Simulation summary

tetragonal Al₇Pt₂Ti (space group I4/mmm, no. 139) by r²SCAN => average volume per atom 17 Å³/atom
triclinic Hf₃O₁₂Tl₄ (space group P-1, no. 2) by GGA-PBEsol => average volume per atom 13 Å³/atom
orthorhombic CoGaLa (space group Pnma, no. 62) by r²SCAN => average volume per atom 20 Å³/atom
orthorhombic HfO₇Ta₂ (space group Pnna, no. 52) by r²SCAN => average volume per atom 12 Å³/atom
orthorhombic F₄RbSc (space group Cmcm, no. 63) by r²SCAN => average volume per atom 18 Å³/atom
orthorhombic AlLaNO₅SrTa (space group Imm2, no. 44) by r²SCAN => average volume per atom 12 Å³/atom
tetragonal LiMg₁₀SiY₂ (space group P4/nmm, no. 129) by r²SCAN => average volume per atom 23 Å³/atom
orthorhombic As₂Sc₃Se (space group Immm, no. 71) by GGA-PBEsol => average volume per atom 20 Å³/atom